{"formula": "o-HfO₂", "sg": "Pca2₁", "case": "defect pair of a C atom occupying an O lattice site and a C atom occupying an O lattice site, charge -1, spin 1/2, on the O site with 4 Hf at a mean 2.18 Å and the O site with 4 Hf at a mean 2.18 Å, about C1 symmetry, nucleus: Hf with 6 O at 2.05 to 2.42 Å and 1 C at 2.52 Å, 2.52 Å from the atom with the most spin", "xc": "DD-PBE0 on HSE06 geometries", "remark": "the electron may be partly the host's own", "net spin on the atom (in its Voronoi cell) [electrons]": 0.055}